Calculated properties

AlIn3P2Sb2 (space group No. 8) by OFR2 → formation enthalpy -0.24 eV per atom
GaZnAu2Ba (space group No. 119) by optB86b-vdW → formation enthalpy -0.56 eV per atom
ordered Ba0.5Sr0.5Si2 (space group No. 71) by PET-OMat-S (machine-learned potential) → formation enthalpy -0.32 eV per atom
Ti2SnSe6 (space group No. 148) by rev-vdW-DF2 → formation enthalpy -0.82 eV per atom
PbCa2SrTeSe3 (space group No. 6) by DFT (LDA) → formation enthalpy -1.59 eV per atom
Mo2Ti (space group No. 63) by DFT-PBEsol → formation enthalpy -0.14 eV per atom
AlCoIrTi (space group No. 216) by r2SCAN-L → formation enthalpy -0.88 eV per atom
ordered Fe2As0.5P0.5 (space group No. 74) by optB88-vdW (remark: not the ground state; doubtful: it includes the strain energy of another functional's geometry) → formation enthalpy -0.17 eV per atom
Nb2YLaO8 (space group No. 82) by DFT-PBEsol → formation enthalpy -3.21 eV per atom
PdNiLa2 (space group No. 123) by DFT-HSE06 (remark: doubtful: it includes the strain energy of another functional's geometry) → formation enthalpy -0.54 eV per atom
Sr2Ag3NaS4 (space group No. 8) by PET-OMat-S (machine-learned potential) → formation enthalpy -1.05 eV per atom
CdAl2Se4 (space group I-42m) by DFT-PBEsol → formation enthalpy -0.76 eV per atom
GaFe7 (space group No. 139) by DFT-HSE06 → formation enthalpy -0.07 eV per atom
Ti6PtGa (space group Pm-3) by DFT-PBEsol → formation enthalpy -0.52 eV per atom
In2ZnLa3 (space group No. 123) by PET-MAD-S 1.6 (machine-learned potential) → formation enthalpy -0.52 eV per atom
Ti3MoRu2 (space group P4/mmm) by WC (remark: doubtful: it includes the strain energy of another functional's geometry) → formation enthalpy -0.55 eV per atom
BaHBrCl (space group No. 6) by DFT (LDA) (remark: doubtful: it includes the strain energy of another functional's geometry) → formation enthalpy -1.99 eV per atom
Lu2BrClI4 (space group No. 6) by r2SCAN+D3(BJ) → formation enthalpy -1.96 eV per atom
zircon-type VBiO4 by mBEEF → formation enthalpy -2.11 eV per atom
Zr2HfCa3Sb6 (space group No. 8) by DFT (LDA) (remark: doubtful: it includes the strain energy of another functional's geometry) → formation enthalpy -0.77 eV per atom
AlRbO2 (space group No. 122) by MS1 → formation enthalpy -2.68 eV per atom
Cd3HgSTe3 (space group No. 38) by DFT-HSE06 → formation enthalpy -0.51 eV per atom
SnAl3Ru4 (space group No. 229) by DFT-r2SCAN → formation enthalpy -0.55 eV per atom
BiRb3Se4 (space group No. 217) by DFT (LDA) → formation enthalpy -0.75 eV per atom